{"formula": "Al₇ScN₈", "sg": "Cm", "case": "substitutional bismuth on the scandium site, alloy with an ordered atomic arrangement", "xc": "DFT (r2SCAN)", "remark": "this charge state isn't settled", "shortest Bi–N bond length, q = -2 [angstrom]": 2.23, "distance of the Bi atom from the lattice site, charge -2 [angstrom]": 0.46}